First-principles data

Al₂O₃(11-20) slab in R3m, rhombohedral, 6.1 Å film
functional: HSE06@PBE
ionization energy: 8.04 eV

SnGe2STe2 in Cm, (010) surface, 6.3 Å film
functional: WC
ionization energy: 4.80 eV

InGaSe₂, 2D sheet
functional: PBEsol+D3
remark: doubtful
ionization energy: 5.27 eV

SiO₂(010) slab in Cc, monoclinic, 13.2 Å film
functional: DFT-LDA
ionization energy: 6.88 eV
experiment: SiO2 (amorphous): ionisation energy = 9.4 eV